Computed values

LAK on r²SCAN geometries predicts that a Ga atom (neighbours O at 1.95, 2.01, 2.01, 2.02 and 2.34 Å; H at 1.54 Å; nearest metal Ga at 2.94 Å; 1.54 Å from the defect) at an O vacancy holding one H (charge -1; as H on metal; the missing O was bonded to 3 Ga; nearest metals Ga at 1.7 Å, Ga at 1.7 Å, Ga at 2.0 Å, Ga at 3.3 Å and Ga at 3.3 Å) in amorphous Ga2O3 (remark: such values missed their lab check; a learned potential made the glass; metals trap two of the electrons) has a ⁷¹Ga quadrupole coupling constant (C_Q) of -29.8 MHz and a η_Q of 0.45.

LAK on r²SCAN geometries predicts that a Ga atom (bonded to 4 O at 1.84 to 1.91 Å) in amorphous In-Ga oxide (In:Ga = 1:2) (defect-free, quenched sample 4) (remark: such values missed their lab check; a learned potential made the glass) has a ⁷¹Ga quadrupole coupling constant (C_Q) of 19.1 MHz.

HSE06 on r²SCAN geometries predicts that a Ga atom (bonded to 4 O; 2.40 Å from the defect) at interstitial H (charge -1; as a hydroxyl; nearest metals Ga at 2.3 Å, Ga at 2.4 Å, Ga at 2.6 Å, Ga at 2.7 Å and Zn at 3.1 Å) in amorphous Ga-Zn-O with Ga:Zn = 5:1 (remark: such values missed their lab check; a learned potential made the glass; metals trap two of the electrons) has a ⁷¹Ga quadrupole coupling constant (C_Q) of -36.1 MHz.

LAK on r²SCAN geometries predicts that a Ga atom (bonded to 5 O; 2.50 Å from the defect) at interstitial H (charge +1; as a hydroxyl; nearest metals Ga at 2.5 Å, Ga at 2.6 Å, In at 2.7 Å, Ga at 3.2 Å and Ga at 3.4 Å) in amorphous In-Ga-O with In:Ga = 1:5 (remark: such values missed their lab check; a learned potential made the glass; includes a lasting rearrangement of the glass) has a ⁷¹Ga quadrupole coupling constant (C_Q) of 13.0 MHz.

HSE06 on r²SCAN geometries gives a Ga atom (bonded to 4 O; 3.56 Å from the defect) at an O vacancy holding one H (charge +1; as H on metal; the missing O was bonded to 3 Ga; nearest metals Ga at 1.6 Å, Ga at 2.2 Å, Ga at 2.7 Å, Zn at 3.2 Å and Ga at 3.5 Å) in amorphous Ga-Zn-O with Ga:Zn = 2:1 (remark: such values missed their lab check; a learned potential made the glass) a ⁷¹Ga quadrupole coupling constant (C_Q) of -9.9 MHz.